| Compound | Space group | Method | Remark | Total magnetic moment per atom [μB per atom] |
|---|---|---|---|---|
| Hf4AgHg2N2 | P2/m | r2SCAN | - | 0.00 |
| LaCrSi2 (lanthanum chromium silicide) | Cmcm | r2SCAN | - | 0.00 |
| B7Hf2HgLiMg | P-3m1 | r2SCAN | - | 0.00 |
| Cs3TaO4 (cesium tantalum oxide) | P213 | r²SCAN+rVV10 | - | 0.00 |
| ordered Cd0.25Zn0.75O | P21 | r2SCAN | - | 0.00 |
| LuTa3O9 (lutetium tantalum oxide) | P21/m | r2SCAN | - | 0.00 |
| KLa2AlSe5 (potassium lanthanum aluminum selenide) | I4/mcm | r²SCANh | - | 0.00 |
| tin(II) telluride | Pnma | r2SCAN | - | 0.00 |
| Mg4CdTe5 | I-4 | r²SCAN+rVV10 | - | 0.00 |
| YGa3Te6 (yttrium gallium telluride) | P-31c | r²SCAN+rVV10 | - | 0.00 |
| Hf9Os4B | P63/mmc | r2SCAN | - | 0.00 |
| Ag2Al2S3Te | C2 | r²SCAN+rVV10 | - | 0.00 |
| SnSiI8 | P213 | r²SCAN+rVV10 | - | 0.00 |
| Zn8Be4Sn5Si7N24 | P1 | r2SCAN | - | 0.00 |
| InTaO3 | Pm-3m | r2SCAN | - | 0.00 |
| NaAgGeSeS2 | Cc | r²SCAN+rVV10 | - | 0.00 |
| Ca2YN2 (calcium yttrium nitride) | R-3m | r²SCAN+rVV10 | - | 0.00 |
| Ni-Rh compound NiRh2 | Immm | r2SCAN | - | 0.57 |
| Hf7TeO16 | P1 | r2SCAN | - | 0.00 |
| Tl2TiO5 (thallium titanium oxide) | C2/c | r²SCAN+rVV10 | - | 0.00 |
| TiW2N4 (titanium tungsten nitride) | Pnnm | r2SCAN | - | 0.00 |
| Li3Pd2H3 (lithium palladium hydride) | Pmmm | r2SCAN | - | 0.00 |
| α-vanadium(IV) oxide sulfate | P4/n | r²SCAN+U | the magnetic order is undecided | 0.14 |
| NaSn2As3 | Cmc21 | r²SCAN+rVV10 | - | 0.00 |
| Ag2CaSe4Si | I222 | r²SCAN+rVV10 | - | 0.00 |
| La8CoTe7 | Fm-3m | r²SCAN+rVV10 | - | 0.00 |
| Cs-Hg-In-Bi compound Cs2HgInBi2 | Ibam | r²SCAN+rVV10 | - | 0.00 |
| FeSi-type RhSn | - | r2SCAN | - | 0.00 |
| OsAs2Se | Pnnm | r2SCAN | - | 0.00 |
| BaMn3O6 | C2/m | r2SCAN | the magnetic order is undecided | 0.39 |
| Li-Ca-Os compound LiCa2Os3 | P63/mmc | LDA | - | 0.00 |
| Y-Ni compound Y5Ni2 | C2/c | r2SCAN | - | 0.00 |